{"compound": "β-Ga2O3", "space_group": "C2/m", "system": "tantalum atom occupying a gallium lattice site (TaGa), charge +1, spin 1/2, on the Ga site with 6 O at a mean 2.00 Å, about Cs symmetry, nucleus: Ta with 6 O at 1.97 to 2.14 Å, part of the defect and with the most spin", "method": "PBEsol on HSE06 geometries", "remark": "transition-metal guests' couplings missed their lab check; sensitive to the k-mesh; rough, as it's sensitive to the k-mesh; the orbital term is left out, and may be large; the isotropic part lacks core polarization", "¹⁸¹Ta anisotropic hyperfine parameter b (A∥ = a + 2b) [MHz]": -50.1}
{"compound": "monoclinic HfO2", "system": "lutetium atom occupying a hafnium lattice site neighboring a tantalum atom occupying a hafnium lattice site (LuHf–TaHf), charge -1, spin 1/2, about C1 symmetry, nucleus: Ta with 7 O at 2.00 to 2.24 Å, part of the defect and with the most spin", "method": "HSE06 hybrid DFT", "remark": "transition-metal guests' couplings missed their lab check; the orbital term is left out, and may be large; the isotropic part lacks core polarization; in a test radical the isotropic part was over 25% off the all-electron value", "¹⁸¹Ta anisotropic hyperfine parameter b (A∥ = a + 2b) [MHz]": -70.4}